First-principles data

crystal; system; functional; remark; result
Ag in place of one Ti atom 0.4 Å below the Si/Ti-terminated TiSi(210) surface; axes b < c < a; BEEF-vdW on rescaled rev-vdW-DF2 geometries; the same calculation in rev-vdW-DF2 missed its lab check on pure metals; "substitution energy E_sub (Ag on the Ti site, elemental solid reference states) 1.53 eV; segregation energy E_seg with respect to the same type of site at a depth of 5.1 Å (negative if this site is favoured) -1.86 eV"
Si/Ti-terminated Ti5Si3(0001) with one Ti atom 3.8 Å below the surface replaced by Mg; -; r²SCAN+rVV10 on rescaled rev-vdW-DF2 geometries; "the same calculation in rev-vdW-DF2 missed its lab check on pure metals; the slab may have a lower magnetic state"; substitution energy E_sub (Mg on the Ti site, elemental solid reference states) 1.69 eV
Si-terminated C49-TiSi2(021) surface with one Si atom of its top plane replaced by Nb; a < c < b setting; RPBE on rescaled rev-vdW-DF2 geometries; "the same calculation in rev-vdW-DF2 missed its lab check on pure metals; the real surface would probably be partly covered by its own adatoms; metastable, as the impurity lies lower away from the site"; "substitution energy E_sub (Nb on the Si site, elemental solid reference states) 1.35 eV; segregation energy E_seg with respect to the same type of site at a depth of 5.4 Å (negative if this site is favoured) 0.17 eV"
Pd substituting for one Mo atom at a depth of 2.4 Å in Si-terminated hexagonal MoSi2(10-11); -; r²SCAN+rVV10 on rescaled rev-vdW-DF2 geometries; the same calculation in rev-vdW-DF2 missed its lab check on pure metals; "substitution energy E_sub (Pd on the Mo site, elemental solid reference states) 0.81 eV; segregation energy E_seg with respect to the same type of site at a depth of 4.6 Å (negative if this site is favoured) -0.73 eV"